DFT results

When orthorhombic IrCo$_{5}$Al$_{6}$ [Cmmm] is calculated with r2SCAN meta-GGA, the DOS near E$_{F}$ (about ±0.4 eV) is 0.421 states/eV per atom.
We ran r2SCAN meta-GGA on rhombohedral Mo$_{2}$C [R$\bar{3}$m] and found that its calculated band-gap energy is 0.00 eV. As measured, Mo2C (phase not stated) has a band gap of 0 eV (a metal, no gap).
We ran HISS on the (111) cubic AuAg$_{3}$In$_{8}$ surface [Pm$\bar{3}$m] (11.4 Å thick) (remark: doubtful) and found that its workfunction is 4.13 eV.
We ran MACE-MPA-0 (machine-learned potential) on tetragonal Co$_{2}$Pd$_{2}$Ni [I4mm] and found that its volume is 12.9 Å³/atom.
We ran r2SCAN meta-GGA on the (010) orthorhombic Ba$_{2}$Au$_{2}$Sn surface [Immm] (9.6 Å thick) (remark: doubtful) and found that its DOS near E$_{F}$ (about ±0.2 eV) is 0.311 states/eV per atom.
We ran PET-OMat-S (machine-learned potential) on the (001) surface of WPt2 [Cmcm] (9.0 Å film) and found that its E$_{surf}$ is 1.89 J/m2.
When trigonal InAuCuBi [P3m1] is calculated with GGA-PBEsol, the formation energy is -0.06 eV per atom.
When the (100) monoclinic PtPd$_{2}$Ag$_{6}$ surface [C2/m] (16.9 Å thick) is calculated with GGA-PBEsol, the DOS near E$_{F}$ (about ±0.2 eV) is 0.324 states/eV per atom.
When the (010) surface of InGaTe3 [Cc] (6.4 Å film) is calculated with HSE12s, the calculated band-gap energy is 1.37 eV.
We ran r2SCAN+D3(BJ) on a two-dimensional structure of monoclinic GaCl [C2/m] (2 layers thick) and found that its average nearest-neighbor distance is 2.400 Å, its separation of the outermost nuclei along the surface normal is 8.947 Å and its average layer-to-layer distance is 5.562 Å.
We ran HSE06 hybrid DFT on a neutral Ir vacancy defect (6-fold site) in monoclinic Y$_{3}$Ir$_{7}$B$_{2}$ [C2/m] (36-site supercell) and found that its DOS near E$_{F}$ (about ±0.4 eV) is 0.546 states/eV per atom.
We ran GGA-PBEsol on orthorhombic CuAgIn$_{2}$Sn$_{2}$Se$_{8}$ [Imm2] and found that its DOS near E$_{F}$ (about ±0.4 eV) is 0.300 states/eV per atom and its enthalpy of mixing ΔH$_{mix}$ from the Imma end members CuInSnSe$_{4}$ and AgInSnSe$_{4}$ is 5.717 meV per atom.